Calculations on bis(tert-butylimido)bis(dimethylamido)molybdenum adsorbed on a full inhibitor layer of bis(dimethylamino)dimethylsilane (bound by SiMe2(NMe2)2 + H* → SiC4H12N* + C2H7N; 2.1 per nm²) on amorphous SiO$_{2}$ with 4.1 OH per 100 Å² of surface (1.45 nm² cell, gas at 10 Pa) with transition-state theory on r2SCAN+rVV10 (remark: not checked against measurements; one patch of a glass that a learned potential made; the slab has a lower form; with estimated vibrations) yield a log10 θ$_{eq}$ of the intact molecule at 250 °C, neglecting reactions of -9.1.